Crystal; System; Functional; Remark; Stable charge across the gap of bixbyite In2O3 [e]
Ti on In's site near the interface of amorphous Al2O3 on bixbyite In2O3(001); 3.7 Å into the bixbyite In2O3 from interface 1; TASK; "one site in one model; shallow levels aren't counted"; 1